Relaxed structures from a DFT study of Sn on Si's site at the Si core of the Lomer edge dislocation in SiC (F-43m)

They can include metastable forms and reference structures, such as a clean host or a free molecule. Learned potentials proposed many of the starting structures, and made any amorphous part.

The defect in the dipole's cell (C280Si279Sn), relaxed in r2SCAN:
560
Lattice="15.3561 -15.482 -1.5404 15.3562 15.482 1.5401 0 0 12.3218" pbc="T T T"
Si 15.309 -13.822 0
C 13.914 -12.653 0
C 16.963 -12.725 0.001
Si 15.745 -9.394 0.001
Si 18.821 -9.432 0.006
Si 12.737 -9.319 0
Si 9.729 -9.208 0
C 20.433 -8.352 0
C 14.275 -8.262 0.001
C 17.309 -8.296 0.004
C 8.188 -8.196 0
C 11.271 -8.208 0
Si 6.648 -5.164 0
Si 9.727 -5.163 0
Si 12.733 -5.069 0
Si 15.73 -4.986 0.001
Si 18.821 -4.947 0
Si 21.966 -4.878 0
Si 25.122 -4.878 0.001
C 8.188 -4.18 0
C 5.174 -4.065 0.001
C 11.195 -4.056 0
C 14.163 -3.904 0
C 17.215 -3.859 0
C 20.34 -3.79 0
C 26.747 -3.79 0
C 23.543 -3.692 0
Si 7.024 -1.083 0.033
Si 9.332 -1.033 0
Si 4.154 -0.697 0.018
Si 12.199 -0.675 0
Si 1.117 -0.586 0
Si 15.252 -0.583 0
Si 18.357 -0.516 0
Si 28.729 -0.517 0
Si 21.551 -0.365 0
Si 25.536 -0.365 0
C 5.845 0.277 0.136
C 15.064 -14.908 1.541
Si 14.073 -11.565 1.54
Si 17.121 -11.631 1.541
C 18.758 -10.558 1.541
C 15.663 -10.488 1.541
C 12.678 -10.375 1.54
Si 8.189 -7.184 1.54
Si 11.274 -7.188 1.54
Si 14.286 -7.194 1.541
Si 17.322 -7.187 1.542
Si 20.436 -7.202 1.541
Si 23.544 -7.205 1.541
C 6.641 -6.179 1.54
C 9.736 -6.178 1.54
C 12.777 -6.116 1.54
C 15.786 -6.078 1.542
C 18.867 -6.073 1.541
C 21.989 -6.034 1.541
Si 8.195 -3.19 1.549
Si 5.242 -3.033 1.548
Si 11.123 -3.014 1.54
Si 14.04 -2.82 1.54
Si 17.096 -2.758 1.541
Si 20.256 -2.666 1.54
Si 26.83 -2.666 1.541
Si 23.543 -2.536 1.54
C 9.6 -2.047 1.54
C 12.445 -1.756 1.54
C 15.465 -1.67 1.541
C 18.56 -1.611 1.541
C 28.525 -1.613 1.541
C 21.771 -1.48 1.54
C 25.315 -1.48 1.541
Si 10.146 1.44 1.541
Si 3.038 1.593 1.54
Si 13.332 1.598 1.54
Si 16.42 1.661 1.54
Si 19.44 1.757 1.54
Si 27.647 1.757 1.54
Si 22.256 2.085 1.54
Si 24.833 2.085 1.54
C 8.21 2.414 1.536
C 4.77 2.655 1.542
C 11.602 2.658 1.541
C 14.767 2.757 1.54
C 17.818 2.829 1.54
C 20.702 3.047 1.54
C 26.386 3.048 1.54
C 23.544 3.322 1.54
Si 6.625 5.944 1.54
Si 9.767 5.962 1.548
Si 12.909 6.044 1.543
Si 15.986 6.085 1.541
Si 18.995 6.162 1.541
Si 22.003 6.274 1.54
C 8.191 7.113 1.541
C 11.308 7.139 1.545
C 14.421 7.179 1.542
C 17.456 7.216 1.541
C 20.462 7.273 1.54
Si 18.993 10.406 1.541
Si 12.911 10.535 1.541
Si 15.997 10.491 1.541
C 14.515 11.621 1.541
C 17.563 11.571 1.541
C 6.772 -2.087 1.564
C 3.916 -1.778 1.551
Si 6.199 1.409 1.577
Si 15.312 -13.822 3.081
C 13.916 -12.653 3.081
C 16.967 -12.726 3.081
Si 15.747 -9.395 3.081
Si 18.826 -9.44 3.081
Si 12.739 -9.32 3.08
Si 9.73 -9.208 3.08
C 20.432 -8.352 3.081
C 14.276 -8.263 3.081
C 17.313 -8.301 3.081
C 8.189 -8.197 3.08
C 11.272 -8.209 3.08
Si 6.65 -5.168 3.082
Si 9.731 -5.169 3.083
Si 12.734 -5.07 3.081
Si 15.73 -4.985 3.081
Si 18.821 -4.947 3.081
Si 21.966 -4.878 3.081
Si 25.121 -4.877 3.081
C 8.194 -4.19 3.086
C 5.173 -4.072 3.085
C 11.196 -4.058 3.081
C 14.163 -3.904 3.081
C 17.215 -3.859 3.081
C 20.34 -3.79 3.081
C 26.747 -3.79 3.081
C 23.543 -3.691 3.081
Si 7.032 -1.051 3.087
Si 9.334 -1.038 3.081
Si 4.168 -0.689 3.086
Si 12.197 -0.676 3.081
Si 1.121 -0.587 3.081
Si 15.251 -0.583 3.081
Si 18.356 -0.516 3.081
Si 28.731 -0.517 3.081
Si 21.551 -0.364 3.081
Si 25.536 -0.364 3.081
C 5.888 0.365 3.106
C 10.477 0.378 3.08
C 2.795 0.51 3.081
C 13.577 0.515 3.081
C 16.665 0.576 3.081
C 19.762 0.672 3.081
C 27.325 0.672 3.081
C 22.726 1.068 3.081
C 24.362 1.068 3.081
Si 8.192 3.578 3.081
Si 4.904 3.763 3.082
Si 11.471 3.764 3.081
Si 14.61 3.85 3.081
Si 17.659 3.917 3.081
Si 20.61 4.099 3.081
Si 26.479 4.099 3.08
Si 23.545 4.287 3.081
C 6.597 4.782 3.08
C 9.783 4.788 3.082
C 12.974 4.923 3.081
C 16.068 4.992 3.081
C 19.055 5.106 3.081
C 22.014 5.268 3.08
C 25.075 5.269 3.08
Si 11.3 8.284 3.083
Si 14.407 8.29 3.081
Si 17.443 8.283 3.081
Si 20.459 8.293 3.081
C 9.744 9.449 3.081
C 12.866 9.41 3.082
C 15.943 9.398 3.081
C 18.952 9.36 3.081
Si 14.632 12.723 3.081
Si 17.682 12.65 3.085
C 16.262 13.808 3.081
C 15.064 -14.908 4.621
Si 14.073 -11.565 4.621
Si 17.121 -11.631 4.621
C 18.758 -10.558 4.62
C 15.663 -10.488 4.621
C 12.678 -10.374 4.621
Si 8.19 -7.187 4.621
Si 11.276 -7.191 4.621
Si 14.287 -7.194 4.621
Si 17.322 -7.188 4.619
Si 20.436 -7.202 4.621
Si 23.544 -7.205 4.62
C 6.641 -6.183 4.621
C 9.74 -6.184 4.621
C 12.778 -6.117 4.621
C 15.786 -6.078 4.62
C 18.867 -6.073 4.621
C 21.989 -6.034 4.62
Si 8.19 -3.183 4.621
Si 5.247 -3.027 4.621
Si 11.123 -3.015 4.621
Si 14.04 -2.82 4.621
Si 17.096 -2.758 4.621
Si 20.256 -2.666 4.621
Si 26.83 -2.666 4.621
Si 23.543 -2.536 4.621
C 6.77 -2.063 4.621
C 9.601 -2.049 4.621
C 3.924 -1.77 4.621
C 12.444 -1.757 4.621
C 15.464 -1.67 4.621
C 18.559 -1.611 4.621
C 28.527 -1.612 4.621
C 21.771 -1.48 4.621
C 25.315 -1.48 4.621
Si 6.228 1.429 4.621
Si 10.141 1.436 4.621
Si 3.045 1.595 4.621
Si 13.329 1.598 4.621
Si 16.419 1.661 4.621
Si 19.44 1.758 4.621
Si 27.648 1.758 4.621
Si 22.256 2.085 4.621
Si 24.833 2.085 4.621
C 8.191 2.41 4.621
C 4.778 2.655 4.621
C 11.597 2.656 4.621
C 14.764 2.757 4.621
C 17.816 2.829 4.621
C 20.702 3.047 4.621
C 26.387 3.048 4.621
C 23.544 3.322 4.621
Si 6.623 5.946 4.621
Si 9.756 5.949 4.621
Si 12.905 6.041 4.621
Si 15.984 6.083 4.621
Si 18.994 6.161 4.621
Si 22.003 6.273 4.621
C 8.188 7.112 4.621
C 11.301 7.133 4.621
C 14.418 7.177 4.621
C 17.454 7.215 4.62
C 20.461 7.272 4.62
Si 18.992 10.402 4.623
Si 12.911 10.536 4.621
Si 15.996 10.489 4.622
C 14.515 11.621 4.621
C 17.561 11.566 4.623
C 5.889 0.365 6.136
Si 15.309 -13.822 6.162
C 13.914 -12.653 6.161
C 16.963 -12.725 6.161
Si 15.745 -9.394 6.16
Si 18.821 -9.432 6.155
Si 12.738 -9.32 6.162
Si 9.73 -9.208 6.162
C 20.433 -8.352 6.161
C 14.275 -8.262 6.161
C 17.309 -8.296 6.157
C 8.189 -8.197 6.162
C 11.272 -8.209 6.162
Si 6.65 -5.168 6.159
Si 9.731 -5.169 6.159
Si 12.735 -5.07 6.161
Si 15.731 -4.986 6.161
Si 18.821 -4.947 6.161
Si 21.966 -4.878 6.161
Si 25.121 -4.878 6.161
C 8.194 -4.19 6.156
C 5.173 -4.072 6.157
C 11.197 -4.058 6.161
C 14.164 -3.904 6.161
C 17.215 -3.859 6.161
C 20.34 -3.79 6.161
C 26.747 -3.79 6.161
C 23.544 -3.692 6.161
Si 7.032 -1.051 6.155
Si 9.334 -1.038 6.161
Si 4.168 -0.689 6.156
Si 12.197 -0.676 6.161
Si 1.121 -0.587 6.162
Si 15.251 -0.583 6.161
Si 18.356 -0.516 6.161
Si 28.731 -0.517 6.161
Si 21.551 -0.364 6.161
Si 25.536 -0.364 6.161
C 10.477 0.378 6.162
C 2.795 0.51 6.161
C 13.577 0.515 6.161
C 16.665 0.576 6.161
C 19.762 0.672 6.161
C 27.325 0.672 6.161
C 22.726 1.068 6.161
C 24.362 1.068 6.161
Si 8.192 3.578 6.161
Si 4.904 3.763 6.16
Si 11.471 3.764 6.16
Si 14.61 3.85 6.161
Si 17.659 3.917 6.161
Si 20.61 4.099 6.161
Si 26.479 4.1 6.161
Si 23.545 4.287 6.161
C 6.597 4.782 6.162
C 9.783 4.788 6.16
C 12.974 4.923 6.161
C 16.068 4.992 6.161
C 19.055 5.107 6.161
C 22.014 5.269 6.161
C 25.075 5.269 6.161
Si 11.3 8.284 6.159
Si 14.406 8.289 6.16
Si 17.442 8.281 6.161
Si 20.458 8.291 6.161
C 9.743 9.449 6.161
C 12.866 9.41 6.16
C 15.941 9.396 6.161
C 18.95 9.356 6.161
Si 14.633 12.722 6.161
Si 17.684 12.652 6.161
C 16.264 13.808 6.161
C 15.059 -14.908 7.701
Si 14.07 -11.564 7.702
Si 17.115 -11.629 7.7
C 15.659 -10.486 7.701
C 18.745 -10.54 7.69
C 12.676 -10.374 7.702
Si 8.189 -7.184 7.702
Si 11.274 -7.188 7.702
Si 14.286 -7.194 7.701
Si 17.323 -7.189 7.7
Si 20.436 -7.203 7.701
Si 23.546 -7.205 7.701
C 6.641 -6.179 7.702
C 9.736 -6.178 7.702
C 12.777 -6.116 7.702
C 15.786 -6.079 7.701
C 18.867 -6.074 7.701
C 21.989 -6.035 7.701
Si 8.195 -3.191 7.693
Si 5.242 -3.033 7.695
Si 11.123 -3.014 7.702
Si 14.04 -2.82 7.701
Si 17.096 -2.758 7.701
Si 20.257 -2.666 7.701
Si 26.83 -2.666 7.701
Si 23.543 -2.536 7.701
C 6.772 -2.087 7.678
C 9.601 -2.048 7.702
C 3.916 -1.778 7.691
C 12.445 -1.757 7.702
C 15.465 -1.67 7.701
C 18.56 -1.612 7.701
C 28.525 -1.613 7.701
C 21.771 -1.48 7.701
C 25.315 -1.48 7.701
Si 6.199 1.409 7.665
Si 10.146 1.44 7.701
Si 3.038 1.593 7.702
Si 13.332 1.598 7.701
Si 16.42 1.661 7.702
Si 19.44 1.757 7.701
Si 27.647 1.758 7.701
Si 22.256 2.085 7.701
Si 24.833 2.085 7.701
C 8.209 2.414 7.705
C 4.77 2.655 7.7
C 11.602 2.658 7.701
C 14.767 2.757 7.701
C 17.818 2.829 7.701
C 20.702 3.047 7.701
C 26.386 3.048 7.701
C 23.544 3.322 7.701
Si 6.625 5.944 7.702
Si 9.767 5.961 7.694
Si 12.909 6.044 7.699
Si 15.986 6.084 7.701
Si 18.995 6.161 7.702
Si 22.003 6.274 7.702
C 8.191 7.113 7.701
C 11.307 7.139 7.697
C 14.421 7.179 7.701
C 17.455 7.215 7.702
C 20.461 7.273 7.702
Si 18.992 10.402 7.699
Si 12.911 10.535 7.701
Si 15.996 10.489 7.7
C 14.515 11.621 7.701
C 17.561 11.566 7.699
C 5.845 0.277 9.106
Si 15.302 -13.82 9.242
C 13.907 -12.653 9.242
C 16.945 -12.724 9.242
Si 15.745 -9.394 9.242
Si 18.823 -9.435 9.242
Si 12.737 -9.319 9.242
Si 9.729 -9.208 9.242
C 20.434 -8.353 9.242
C 14.275 -8.262 9.242
C 17.31 -8.299 9.242
C 8.188 -8.196 9.242
C 11.271 -8.208 9.242
Si 6.648 -5.164 9.242
Si 9.727 -5.163 9.243
Si 12.733 -5.069 9.242
Si 15.73 -4.986 9.242
Si 18.821 -4.948 9.242
Si 21.967 -4.879 9.241
Si 25.122 -4.878 9.241
C 8.188 -4.18 9.242
C 5.174 -4.065 9.241
C 11.195 -4.056 9.242
C 14.163 -3.904 9.242
C 17.215 -3.859 9.242
C 20.34 -3.79 9.241
C 26.748 -3.79 9.241
C 23.544 -3.692 9.241
Si 7.024 -1.083 9.209
Si 9.332 -1.033 9.242
Si 4.154 -0.697 9.224
Si 12.199 -0.675 9.241
Si 1.117 -0.586 9.242
Si 15.252 -0.583 9.241
Si 18.357 -0.516 9.242
Si 28.729 -0.517 9.241
Si 21.551 -0.364 9.241
Si 25.536 -0.365 9.241
C 10.482 0.382 9.243
C 2.786 0.51 9.242
C 13.581 0.516 9.242
C 16.667 0.575 9.242
C 19.763 0.672 9.242
C 27.323 0.672 9.241
C 22.725 1.068 9.241
C 24.362 1.068 9.242
Si 8.25 3.616 9.222
Si 4.88 3.779 9.236
Si 11.489 3.769 9.239
Si 14.617 3.851 9.242
Si 17.662 3.917 9.242
Si 20.611 4.099 9.242
Si 26.478 4.1 9.242
Si 23.544 4.287 9.242
C 6.606 4.777 9.246
C 9.809 4.812 9.231
C 12.984 4.928 9.24
C 16.072 4.993 9.242
C 19.056 5.107 9.242
C 22.014 5.269 9.242
C 25.074 5.269 9.242
Si 11.301 8.285 9.24
Si 14.408 8.29 9.241
Si 17.444 8.283 9.242
Si 20.459 8.293 9.242
C 9.745 9.449 9.241
C 12.867 9.41 9.241
C 15.943 9.398 9.242
C 18.952 9.36 9.242
Si 17.682 12.65 9.237
Si 14.632 12.722 9.242
C 16.262 13.808 9.241
C 15.059 -14.908 10.782
Si 14.07 -11.564 10.782
Si 17.115 -11.629 10.783
C 15.659 -10.486 10.783
C 18.745 -10.54 10.794
C 12.676 -10.374 10.782
Si 8.188 -7.184 10.782
Si 11.273 -7.187 10.782
Si 14.286 -7.194 10.782
Si 17.322 -7.189 10.783
Si 20.436 -7.203 10.782
Si 23.546 -7.205 10.782
C 6.641 -6.178 10.782
C 9.735 -6.178 10.782
C 12.776 -6.116 10.782
C 15.786 -6.079 10.782
C 18.867 -6.074 10.782
C 21.989 -6.035 10.782
Si 8.186 -3.176 10.782
Si 5.243 -3.022 10.782
Si 11.121 -3.012 10.782
Si 14.04 -2.82 10.782
Si 17.096 -2.758 10.782
Si 20.256 -2.666 10.782
Si 26.83 -2.666 10.782
Si 23.543 -2.536 10.782
C 6.764 -2.054 10.782
C 9.597 -2.043 10.782
C 3.921 -1.764 10.782
C 12.444 -1.756 10.782
C 15.465 -1.67 10.782
C 18.56 -1.612 10.782
C 28.525 -1.613 10.782
C 21.771 -1.48 10.782
C 25.314 -1.48 10.782
Sn 6.395 1.48 10.782
Si 10.192 1.458 10.782
Si 3.022 1.603 10.782
Si 13.344 1.602 10.782
Si 16.425 1.662 10.782
Si 19.442 1.757 10.782
Si 27.644 1.758 10.782
Si 22.256 2.085 10.782
Si 24.832 2.085 10.782
C 8.421 2.505 10.782
C 4.653 2.737 10.782
C 11.636 2.665 10.782
C 14.777 2.758 10.782
C 17.821 2.829 10.782
C 20.703 3.047 10.782
C 26.384 3.048 10.782
C 23.544 3.322 10.782
Si 6.627 5.946 10.782
Si 9.768 5.962 10.782
Si 12.912 6.044 10.782
Si 15.987 6.085 10.782
Si 18.996 6.162 10.782
Si 22.003 6.274 10.782
C 8.193 7.114 10.782
C 11.309 7.138 10.782
C 14.422 7.179 10.782
C 17.456 7.216 10.782
C 20.462 7.274 10.782
Si 18.993 10.406 10.782
Si 12.911 10.535 10.782
Si 15.998 10.491 10.782
C 14.515 11.621 10.782
C 17.563 11.571 10.782
C 10.482 0.382 12.321
C 2.786 0.51 12.322
C 13.581 0.516 12.322
C 16.667 0.575 12.322
C 19.763 0.672 12.322
C 27.323 0.672 12.322
C 22.725 1.068 12.322
C 24.362 1.068 12.322
Si 8.25 3.616 12.342
Si 4.88 3.779 12.328
Si 11.489 3.769 12.325
Si 14.617 3.851 12.322
Si 17.662 3.917 12.322
Si 20.611 4.099 12.322
Si 26.477 4.1 12.322
Si 23.544 4.287 12.322
C 6.606 4.777 12.317
C 9.809 4.813 12.333
C 12.984 4.928 12.324
C 16.073 4.993 12.323
C 19.056 5.107 12.322
C 22.014 5.269 12.322
C 25.074 5.269 12.322
Si 11.301 8.285 12.324
Si 14.408 8.29 12.323
Si 17.444 8.284 12.322
Si 20.459 8.294 12.322
C 9.745 9.449 12.323
C 12.867 9.41 12.323
C 15.943 9.398 12.322
C 18.952 9.36 12.322
Si 14.632 12.722 12.322
Si 17.685 12.656 12.322
C 16.261 13.808 12.322
